With PBE+D3(BJ), we obtain for a 2D sheet of ordered In0.5Ga0.5Se (remark: doubtful) a valence band maximum below the vacuum level of 6.12 eV.

With DFT-PBEsol, we obtain for a 2D sheet of Bi3SbTe6 (both in-plane lattice constants changed by +1%) a valence band maximum below the vacuum level of 5.30 eV.

Calculations on a sheet of SnCdSSe (-1.6% biaxial strain in its plane) with DFT-PBEsol yield a valence band maximum below the vacuum level of 4.03 eV.

Calculations on a 2D sheet of GaSe (constrained to the GaS lattice) with DFT-r2SCAN yield a valence band maximum below the vacuum level of 6.08 eV.